crystal	symmetry	case	theory	remark	transition level above valence band (-1/-2) [eV]
zinc-blende ZnS	F-43m	P-on-Zn substitution	G0W0 from r²SCAN + r²SCAN relaxation energies	a charge may not be stable; the host's gap may be too narrow; not converged with the cell's size; not checked against measurements	3.56